DFT results

Task: estimate the HSE12s result for Al2In3N2P3 in Imm2.
Answer: calculated E_g (direct) 1.027 eV

Q: What does HSE06+D3 give for a sheet of B2S2O9 in C2 (number of layers: 2)?
A: The calculated E_g (direct) is 9.490 eV.

Q: What does HSE06+D3(BJ) give for a sheet of ordered GaTe0.5S0.5 in P63mc (number of layers: 4)?
A: The calculated E_g (direct) is 0.292 eV.

Q: What does vdW-DF3-opt2 give for La2OSe2 in Cmc21?
A: The calculated E_g (direct) is 2.165 eV.

Task: estimate the HSE06 result for the (100) surface of Cd2ZnSeTe2 in Cmc21 (6.6 Å film).
Answer: calculated E_g (direct) 2.507 eV

Q: What does r2SCAN give for KGeF2Cl in P21/m?
A: The calculated E_g (direct) is 4.112 eV.

Q: What does HISS give for the (100) facet of CuAsTe3 in Cmc21 (8.5 Å thick)?
A: The calculated E_g (direct) is 0.996 eV.

Task: estimate the TM result for the (100) facet of ZnMg2S2Se in Cmc21 (6.0 Å thick).
Answer: calculated E_g (direct) 2.956 eV

Q: What does HSE12s give for a sheet of YI3 in R-3 (1 layer thick)?
A: The calculated E_g (direct) is 4.138 eV.

Q: What does HSE06 give for the (11-20) facet of ordered Cs0.8K0.2H in R-3m (8.6 Å thick)?
A: The calculated E_g (direct) is 2.948 eV.

Task: estimate the r2SCAN result for NaGaSi in P63/mmc.
Answer: calculated E_g (direct) 0.716 eV

Task: estimate the HSE06 result for a (010) film of ordered Hg0.75Zn0.25S (thickness: approx. 8 Å, indexing: ordered cell).
Answer: calculated E_g (direct) 1.917 eV